First-principles data

At the DFT-r2SCAN level, holmium rhodium boride (HoRh4B4) [#137] (remark: 4f levels left out) shows a calculated band gap Eg of 0.0 eV.
At the HSE06+D3 level, TiO2-II shows a calculated direct gap Eg^dir of 4.35 eV and a calculated density of 4.46 g/cm3. In the lab, TiO2 (Pbcn) shows a density of 4.329 g/cm³ (TiO2 II (α-PbO2 type)). In the lab, TiO2 (anatase, I41/amd) shows a smallest direct gap of 3.5 eV.
At the AMSET without the carriers' screening of phonons (r2SCAN's bands fitted to HSE06's, with spin-orbit coupling) level, magnesium telluride (MgTe8) [#5] (temperature: 600, bands: hse06, carriers: holes, doping: 19) shows a Seebeck coefficient calculated with AMSET at 600 K and a hole concentration of 10¹⁹ cm⁻³ of 413 μV K⁻¹.
At the DFT-r2SCAN level, Al2Ge2O7 [#10] shows a shear modulus μ of 117 GPa and a Young's modulus of 298 GPa.
According to isotropic Eliashberg theory in r2SCAN, YSc2Zr [R-3m] (spin-orbit: if heavy) has a Tc from the isotropic Eliashberg equations using r2SCAN with any SOC correction applied of 8.3 K.
At the r2SCAN+U level, Mn3H2F8 [#12] (remark: the magnetic order is undecided) shows a largest atom-resolved magnetic moment of 4.26 Bohr magnetons, a Js of 0.38 T and a ferromagnetic stabilization energy relative to the lowest competing magnetic order of -12 meV per magnetic atom.
According to DFT-r2SCAN, Ga7BN8 [#8] has a lattice thermal conductivity along the most conductive direction at 300 K (BTE, r2SCAN) of 52.97 W/m·K.
At the r2SCAN+rVV10 level, Si2Te3 [#178] shows a Λ50 at 300 K (phonon BTE, r2SCAN) of 15.7 nm and a relative weight of four-phonon processes in the scattering of heat-conducting phonons at 300 K (r2SCAN Boltzmann transport) of 17.0 %.
At the Boltzmann equation in the hybrid HSE06 level, Ni2Ge3O8 [#12] (temperature: 300) shows an average phonon broadening relative to mode frequency at 300 K from the BTE with the HSE06 hybrid functional of 1.45 % and a fractional contribution of the wave-like channel to κph at T = 300 K (BTE, HSE06 force constants) of 2.32 %.
At the DFT-r2SCAN level, Zn3Ga9O16 [P-4m2] shows a reflectance contrast between polarisations at 633 nm of 0 points, an average interband ε2 from 800 to 2500 nm of 1.3, a spectrally averaged (700–1350 nm) volume-normalised absorption of a small nanosphere in water of 23.8 μm² per μm³ and a spectrally averaged (400–700 nm) volume-normalised absorption of a small nanosphere in water of 1.1 μm² per μm³.
According to r2SCAN+U, copper scandium oxide (Cu2ScO4) [#15] has a phonon mean free path at 50% cumulative lattice thermal conductivity at 300 K (BTE, r2SCAN+U) of 44.5 nm, a four-phonon contribution to the total scattering rate of heat-carrying phonons at 300 K (BTE, r2SCAN+U) of 3.1 % and an enhancement of lattice thermal conductivity by isotopic purification at 300 K (r2SCAN+U) of 1.3 %.
According to DFT-r2SCAN, the (210) surface of Ca3SbO [Pm-3m] has a work function of 3.0 eV.
According to a learned potential, harmonic, on a structure that the potential relaxed and DFT didn't, molybdenum ruthenium aluminum boride (Mo2RuAl4B2) [#59] has a frequency of the softest zone-centre optic mode with a machine-learning interatomic potential (negative when imaginary) of 77 cm^-1, an ω_max(Γ) (MLIP, no LO-TO splitting) of 760 cm^-1, a lowest phonon frequency at cell-doubling wavevectors from a machine-learning potential (negative if imaginary) of 39 cm^-1, a largest imaginary phonon frequency from a machine-learning potential (given as negative, 0 if none) of 0 cm^-1, a highest phonon wavenumber calculated with a machine-learning force field of 782 cm^-1 and a ⟨ωph⟩ (ML potential) of 335 cm^-1.
At the DFT-r2SCAN level, intermetallic TiCuAl2 [#123] shows a bulk modulus K of 127 GPa.
According to rev-vdW-DF2, C3F [#166] has a V/N of 7 A^3/atom.
According to DFT-r2SCAN, HgAlSbTe [#160] has a bulk modulus K of 47 GPa.